Computed values

Within hybrid DFT (HSE06), the H interstitial (Hᵢ) in kesterite silver zinc tin sulfide (remark: further charges may be stable) is found to have a transition level ε(-/+) measured from the VBM of 1.60 eV and a transition level ε(-/+) measured down from the CBM of 0.03 eV.
Within r2SCAN with HSE06 band edges, C substituting for P (C(P)) in β-cadmium diphosphide (site 8b at 0.02 0.02 0.63) is found to have a zero-phonon line energy E_ZPL for capture of an electron by the defect with charge 0 of 1.52 eV, a Franck–Condon shift for electron capture at charge 0 of 0.21 eV, an average phonon energy for electron capture in charge state 0 of 45 meV, a HR factor S, lower limit (e⁻ capture, charge state 0) of 4.7, a classical electron capture barrier ΔEb (initial charge 0) of 2.01 eV and a PL peak position for radiative electron capture by the 0 charge state of 1.31 eV.